First-principles data

Formula & Symmetry & System & Method & Remark & ΔE$_{f}$ [eV] \\
\hline
Ta2WSe4Te2 & P3m1 & neutral Te vacancy (site 2 of 2), 36-atom cell, from the pure elements & rVV10 & doubtful: the cell isn't fully relaxed & 2.03 \\
Hf4SiN2 & Cmcm & neutral Si vacancy, 42-atom cell, from the pure elements & hybrid DFT (HSE06) & doubtful: it includes the strain energy of another functional's geometry & 2.07 \\